Calculations on TS2 for aqueous cleavage of the Si-Si bond of Si(SiH3)(OH)2-SiH3 (silicon cluster model) by HF2⁻ (2 further explicit waters, etchant at 1 mol/L, associative path; at this point: Si-Si breaks) with B3LYP-D4/C-PCM yield a Si-Si distance (bond to the leaving group) of 3.163 Å and a magnitude of the imaginary frequency of 78 cm-1. Calculations on the gas-phase addition W((CH3)3CN)2(N(CH3)2)2 + HCl → W((CH3)3CNH)((CH3)3CN)(N(CH3)2)2Cl with ωB97M-V//ωB97X-D3(BJ) (remark: not checked against measurements) yield a reaction enthalpy at 298 K of -94.9 kJ/mol, a Gibbs energy of reaction at 100 °C and 1 bar of -32.3 kJ/mol, a Gibbs energy of reaction at 200 °C and 1 bar of -16.3 kJ/mol, a Gibbs energy of reaction at 300 °C and 1 bar of -0.5 kJ/mol and a Gibbs energy of reaction at 400 °C and 1 bar of 15.1 kJ/mol. With a collision-limit estimate on ωB97M(2)//PBE0-D3(BJ), we obtain for the gas-phase reaction [ZnCl(OMe)]2 → 2 ZnCl(OMe) (remark: not checked against measurements) a log10 of an upper bound on the high-pressure rate constant in s⁻¹ (200 °C) of -2.3 and a log10 of an upper bound on the high-pressure rate constant in s⁻¹ (300 °C) of 1.5. Calculations on O-doped InN (P63mc, 6.25% of N sites substituted, 2.0×10²¹ cm⁻³) (periodic dopants in charge state q = 0, undoped lattice parameters from r2SCAN, w/o SOC) with HSE06 on r2SCAN geometries (remark: this method missed its lab check) yield a rise of the absorption edge (undoped host with as many electrons in rigid bands) of 2.386 eV, an optical effective mass (undoped host with as many electrons in rigid bands) of 0.522 m_e and a unscreened plasma energy (undoped host with as many electrons in rigid bands) of 2.30 eV. With r2SCAN+rVV10//rev-vdW-DF2, we obtain for PH2* → PH* + H*, Al/Cu-terminated η2-CuAl(001), axes b < c < a (remark: not checked against measurements) a reaction energy (each species adsorbed separately) of 0.00 eV. Calculations on the PtSSe-on-ZrS2 bilayer, AbC BcA stacked, with the PtSSe layer ordered S-Pt-Se upward (stacking listed bottom to top, anions in uppercase, layers strained to a common in-plane lattice constant) with rev-vdW-DF2 (remark: not checked against measurements; sensitive to the choice of valence shells) yield an energy relative to AbC AbC stacking of 36.10 meV per unit cell and an interlayer spacing between the facing atomic planes of 2.981 Å. With ωB97X-D3(BJ), we obtain for the gas-phase proton-transfer reaction Nb(CH3O)3F2 + CH3OH → Nb(CH3O)4F + HF a Nb-F distance (reacting bond in the first reactant) of 1.89 Å, a Nb-F Mayer bond order (reacting bond in the first reactant) of 0.89, a Hirshfeld charge on the Nb in the first reactant of 1.03 e, a H-O distance (reacting bond in the second reactant) of 0.96 Å and a H-O Mayer bond order (reacting bond in the second reactant) of 0.98. With DFT (r2SCAN), we obtain for an O atom (bonded to 3 Ga; 3.83 Å from the defect) at interstitial H (charge +1; as a hydroxyl; nearest metals Ga at 2.3 Å, Ga at 2.4 Å, In at 2.5 Å, Ga at 3.0 Å and In at 3.0 Å) in amorphous In-Ga mixed oxide with a molar In-to-Ga ratio of 1:2 (remark: such values missed their lab check; a learned potential made the glass) a quadrupole coupling C_Q of ¹⁷O of 6.18 MHz and a field-gradient asymmetry η of 0.27. Calculations on an O atom (bonded to 1 Ga and 2 Zn at 1.82 to 1.94 Å) in amorphous multicomponent oxide with In, Ga and Zn cations in a mole ratio of 1:3:6 (non-defective cell, melt-quench realization 7) with HSE06 on r2SCAN geometries (remark: such values missed their lab check; a learned potential made the glass; the sign means little, as η is near 1) yield a quadrupole coupling C_Q of ¹⁷O of -3.16 MHz. Calculations on a surface Hf atom (bonded to 6 O, and to Cl of the adsorbate; 2.4 Å below the adsorbate-free surface's top heavy atom) beside reacted HCl (split into Cl (on Hf) and H (on O)) on hydroxylated monoclinic HfO2(-111), with 2.3 terminal OH, 2.3 bridging OH and 2.3 H2O per nm² (coverage 0.76 per nm²) with r2SCAN on r2SCAN+rVV10 geometries (remark: other products may be lower) yield a Bader charge of Hf (ground state) of 2.62 e and a Bader charge of Hf (with the core hole, counting its charge) of 2.75 e. Calculations on a regular As-As bond near the Al2O3/As-terminated GaAs(001) interface (1.0 Å into the GaAs from interface 1, the upper As-terminated (001) face of GaAs against Al2O3, total charge +1, reaction: among the atoms of As-H-As, a step that breaks As-As and As-H and forms As-As and As-H) with hybrid DFT (HSE06) (remark: one path at one site in one model; not checked against measurements) yield a reaction energy (final less initial state) of -0.31 eV. With DFT-PBEsol, we obtain for the band of the antisymmetric Ti-O stretch of O bonded to Si and three Ti (2 modes per cell) at the reacting site after the step O-H* + SiMe3(NMe2) → O-SiMe3* + HNMe2 on TiN(111) with a full layer of O on the sites of the next N layer and H on one O in three (simulation cell of 0.9 nm²) (remark: an idealized termination; the product may have lower forms) a mean length of the stretching bonds of 2.167 Å. With HSE06-D3(BJ)//r2SCAN+rVV10 with a ωB97M-V cluster correction, we obtain for the reaction N-H* + GeF4 → N-GeF3* + HF (first ligand exchange) on (0001) face of β-Si3N4 bearing 6.0 NH2 and 6.0 NH per 100 Å² (simulation cell of area 1.50 nm²) (remark: r2SCAN+rVV10 missed its lab check on barriers) an activation barrier (from the adsorbed state) of 1.05 eV, a transition-state energy (relative to the separated reactants) of -0.38 eV, a reverse barrier (from the adsorbed products) of 0.24 eV and an overall barrier (largest rise from any state to a later one, desorption included) of 1.05 eV. Calculations on a surface W atom (bonded to 10 W, and to Al of the adsorbate; level with the adsorbate-free surface's top heavy atom; one of 4 alike) beside the adsorbed product of the step AlMe2* → AlMe* + Me* (earlier: AlMe3 monomer dissociates at its bond to Me) on W(110) (clean surface) (adsorbate coverage of 0.88 per nm²) with RPBE ΔSCF on r2SCAN+rVV10 geometries (remark: its lab check passed, but had no case like this; the product may have lower forms) yield a core-level W 4f7/2 binding energy (from the Fermi level, calibrated to one measured line) of 30.96 eV and a core-level W 4f7/2 binding-energy shift (relative to the substrate's own line) of -0.43 eV. With r2SCAN with a full core hole, we obtain for an O atom (neighbours Zn at 1.95 Å (which has 4 O), Zn at 1.96 Å (4 O), In at 2.10 Å (5 O), Zn at 2.14 Å (4 O)) in amorphous In-Zn mixed oxide with a molar In-to-Zn ratio of 1:3 (quenched, defect-free, sample ID 6, 1 eV broadening applied, energy calibrant: measured ZnO peak) (remark: not checked against measurements; a learned potential made the glass) a peak cross-section of the O K-edge absorption (1st of 3 peaks) of 0.89 Mb, a peak cross-section of the O K-edge absorption (2nd of 3 peaks) of 0.89 Mb and a peak cross-section of the O K-edge absorption (3rd of 3 peaks) of 0.64 Mb. With HSE06 on r2SCAN+rVV10 geometries, we obtain for rock salt Zn0.67Mg0.33O with Se on 8.33% of the anion sites (fully relaxed, single Zn32Mg16O44Se4 SQS) (remark: this method missed its lab check) a calculated band gap (counting any defect levels) of 2.55 eV. Calculations on wurtzite Al0.67Sc0.33N(0001) sandwiched between short-circuited Ru(0001) electrodes (8 cation planes thick, ordered alloy with zigzag chains of the rarer cation, hcp Ru strained to fit the film, abrupt single-domain model, with 1 N added for each outermost cation at its top interface) with LDA on r2SCAN+rVV10 geometries (remark: not checked against measurements; such voltages were far off in lab checks, mostly with the wrong sign) yield a built-in voltage (top electron barrier minus bottom, at zero displacement field) of 0.61 V. With hybrid DFT (HSE06), we obtain for oxygen vacancy near the a-La2O3/a-SiO2 interface (4.6 Å from interface 2 in a-SiO2, coordinated by 2 Si, EF at the a-La2O3 VBM, chemical potential referenced to O2 molecules) (remark: one site in one model; includes a wider rearrangement of the stack; not converged with the cell's size; not checked against measurements) a formation energy (charge +1) of 4.96 eV. With HSE06 on r2SCAN geometries, we obtain for an O atom (bonded to 3 In and 1 Zn; 2.94 Å from the defect) at an O vacancy (charge 0; the missing O was bonded to 1 In and 2 Zn; nearest metals Zn at 1.6 Å, Zn at 1.6 Å, In at 1.8 Å, In at 3.1 Å and In at 3.6 Å) in amorphous In-Zn mixed oxide with a molar In-to-Zn ratio of 5:1 (remark: such values missed their lab check; a learned potential made the glass) a quadrupole coupling C_Q of ¹⁷O of 2.14 MHz. With hybrid DFT (HSE06), we obtain for interstitial-type H defect near the interface of an orthorhombic Hf0.5Zr0.5O2(100) layer on non-crystalline SiO2 (1.8 Å into the amorphous SiO2 from interface 1, bonded to 1 O at charge +1, bonded to 1 Si at charge -1, Fermi level at the VBM of orthorhombic Hf0.5Zr0.5O2, against H2 molecules) (remark: one site in one model; its depth differs with its charge; not checked against measurements) a formation energy (charge +1) of -3.84 eV and a formation energy (charge -1) of 4.34 eV. Calculations on an O atom (neighbours Ga at 1.96 Å (which has 3 O), In at 2.15 Å (4 O), In at 2.23 Å (5 O), In at 2.35 Å (6 O); 2.56 Å from the defect) at an O vacancy with one H 2.4 Å away (charge 0; as H on metal; the missing O was bonded to 3 In and 1 Ga; the metals nearest to the vacant site are Ga at 1.6 Å, In at 2.3 Å, In at 2.5 Å, In at 3.6 Å and Ga at 3.8 Å) in amorphous multicomponent oxide with In, Ga and Zn cations in a mole ratio of 3:1:1 with DFT (r2SCAN) (remark: not checked against measurements; a learned potential made the glass; it may ionize in a larger cell; this form is never the stable one in HSE06) yield an isotropic ¹⁷O hyperfine coupling of -122 MHz, a principal ¹⁷O hyperfine value (smallest in size) of -111 MHz, a principal ¹⁷O hyperfine value (middle in size) of -111 MHz and a principal ¹⁷O hyperfine value (largest in size) of -145 MHz. Calculations on the removal of one surface atom as ZrO2(g) on initially bare ZrN(100), after replacing 2.4 N per nm² by 2 O each (0.84 nm² cell) with rev-vdW-DF2//r2SCAN+rVV10 (remark: not checked against measurements; a rebuilt layer, which a real surface needn't reach; an upper bound) yield a removal energy (at the easiest site found, with any ligands taken from the surface) of 6.46 eV. With DFT (r2SCAN), we obtain for an O atom (bonded to 2 In and 2 Zn; 3.22 Å from the defect) at an O vacancy (charge +2; the missing O was bonded to 3 In and 1 Zn; nearest metals In at 2.3 Å, In at 2.3 Å, In at 2.4 Å, Zn at 2.8 Å and Zn at 3.3 Å) in amorphous In-Ga-Zn oxide (In:Ga:Zn = 2:1:3) (remark: not checked against measurements; a learned potential made the glass; without the cell's charged background, about 0.2 eV higher per unit of positive charge; with the core hole its sign may differ) an initial-state O 1s binding-energy shift (relative to its element's mean in the defect-free film) of 0.50 eV and an initial-state O 1s binding-energy shift (relative to the same atom without the defect) of 0.31 eV. With r2SCAN+rVV10, we obtain for a single Au adatom on bare rutile TiO2(110) (remark: this method missed its lab check on barriers; depends on the slab's thickness) a hopping diffusion barrier in the easiest direction of 0.220 eV. Calculations on the post-reaction complex of the gas-phase protolysis RhF6 + HN(CH3)2 → Rh(N(CH3)2)F5 + HF (S = 3/2) with PW6B95-D3(BJ)//ωB97X-D3(BJ) (remark: not checked against measurements) yield an enthalpy at 298 K relative to the separated reactants of -297.7 kJ/mol. Calculations on a C atom (in CH3Al; bonded to 3 H and Al) of the adsorbed product of the step O-H* + O-AlMe2* → (O)2AlMe* + CH4 (earlier: AlMe3 monomer binds at O-H and loses Me as CH4) on hydroxylated h-La2O3(0001) with 10.0 OH nm⁻² (adsorbate coverage of 0.83 per nm²) with r2SCAN+rVV10 (remark: one of several forms of this termination; the surface is metastable, as it has a lower form; the product may have lower forms) yield a shortest bond length C-H of 1.09 Å, a longest bond length C-H of 1.10 Å, a bond length C-Al of 1.96 Å and a height above the adsorbate-free surface's top heavy atom of 2.5 Å. With HSE06 ΔSCF on r2SCAN+rVV10 geometries, we obtain for a C atom (in C7H11NZr; bonded to 3 H and N; one of 2 alike) of the adsorbed product of the step O-H* + O-Zr(C5H5)(NMe2)2* → (O)2Zr(C5H5)(NMe2)* + HNMe2 (earlier: ZrCp(NMe2)3 binds at O-H and loses NMe2 as HNMe2) on a-InGaZnO4 with OH coverage of 6.9 nm⁻² (adsorbate coverage of 0.86 per nm²) (remark: its lab check passed, but had no case like this; one small patch, and a learned potential made the glass; the surface is metastable, as it has a lower form; the product may have lower forms) a core-level C 1s binding energy (from the vacuum level of the adsorbate-free surface, calibrated to one measured line) of 290.92 eV. With r2SCAN on HSE06 geometries, we obtain for Cd on Si's site in 4H-SiC in P63mc (4H polytype, charge 0, spin 1, on the hexagonal site of Si, about Cs symmetry, nucleus: Si with 4 C at 1.83 to 1.90 Å, 1.83 Å from the atom with the most spin, mean of 2 alike) a net spin on the atom (in its Voronoi cell) of -0.001 electrons. Calculations on the reaction AlCl3* → AlCl2* + Cl* on Al-terminated θ-CuAl2(001) precovered with 1.1 iPr-amd per nm² (1.83 nm² cell, iPr-amd: N,N'-diisopropylacetamidinate) with r2SCAN+rVV10//rev-vdW-DF2 (remark: the same calculation in rev-vdW-DF2 missed its lab check on clean surfaces' barriers) yield an activation barrier from the adsorbed reactant of 0.42 eV and an energy of the transition state relative to the gas-phase reactant of -1.67 eV. With DD-PBE0 on HSE06 geometries, we obtain for a Cd–Mg defect pair (Cd_{Ga}–Mg_{Ga}) in hexagonal gallium(III) nitride (charge -1, spin 1/2, about Cs symmetry, nucleus: Cd with 4 N at 2.14 to 2.25 Å, part of the defect, 2.25 Å from the atom with the most spin) a net spin on the atom (in its Voronoi cell) of 0.048 electrons. With RPBE//rev-vdW-DF2, we obtain for chd adsorbed on Ru(0001) precovered with 2.5 acac per nm² (1.59 nm² cell, acac: acetylacetonate, chd: 1,3-cyclohexadiene) (remark: the same calculation in rev-vdW-DF2 missed its lab check on clean surfaces) an adsorption energy (negative if bound) of 0.65 eV. With DFT-PBEsol, we obtain for the band of the bend of OH bonded to Si (mixed with the motion of the slab's own bonds; the 3rd highest in wavenumber of 3 such; one mode per cell) at the reacting site before the step O-H* + Si(nPr)(OMe)3 → O-Si(nPr)(OMe)2* + MeOH on amorphous SiO2 with 4.1 OH per nm² (1.5 nm² cell) (remark: such values missed their lab check in r2SCAN+rVV10; one small patch, and a learned potential made the glass; less sure, as it couples to atoms that were held) a harmonic wavenumber of 812 cm-1.